First-principles data

HISS predicts that H_i defect in amorphous In-Sn-Zn oxide, cation ratio In:Sn:Zn = 4:1:1 (150-atom supercell, sample 5) (remark: a learned potential made the glass; the activation energy is too high, to judge by measurements on In-Ga-Zn oxides) has an activation energy for long-range migration out of the deepest trap site, charge +1 of 1.46 eV.
DD-PBE0 gives H interstitial in amorphous In-Ge-O (In:Ge = 5:1) (155-atom supercell, sample 4) (remark: a learned potential made the glass; the activation energy is too high, to judge by measurements on In-Ga-Zn oxides) an activation energy for long-range migration out of the deepest trap site, charge +1 of 1.18 eV.